Computed values

crystal, space group, theory, result
Zr2B2S, P6_3/mmc, DFT-PBEsol, electrical resistivity due to phonon scattering at 300 K along the least resistive direction 7.90 μΩ·cm; resistivity anisotropy ρ_max/ρ_min 2.29; phonon-limited electrical resistivity at 77 K from the Ziman formula 0.63 μΩ·cm; temperature coefficient of the phonon-limited resistivity at 300 K 0.46 % per K; Drude transport lifetime τtr at T = 300 K 46.1 fs; Drude plasma frequency ωp from PBEsol 3.30 eV
NaLi2Br3, Cc, DFT-HSE06, calculated minimum direct energy gap 5.52 eV